Compound, Symmetry, System, Functional, Magnetic moment of V [μB]
tetragonal copper dialuminide, "I4/mcm, tetragonal", vanadium on the Cu site, optB86b-vdW on r2SCAN geometries, 0.83
hexagonal titanium silicon carbide, "P6_3/mmc, hexagonal", vanadium on the Si site, optB86b-vdW on r2SCAN geometries, 0